formula	space group	theory	frequency of the strongest IR mode [cm-1]	IR intensity of the most intense mode [km/mol]	infrared intensity sum [km/mol]	highest infrared-active longitudinal optical mode frequency [cm-1]
tetragonal As2Ba4O	I4mm	r2SCAN+rVV10 and r2SCAN	259	1346	3477	302
monoclinic Ba2GdMoO6	C2/m	r2SCAN+U and HSE06	533	2360	13290	744
ZnCr2Se4	Fd-3m	r2SCAN and HSE06	267	887	1134	297
orthorhombic Gd2O4Sr	Pnma	PBEsol	232	1809	5809	595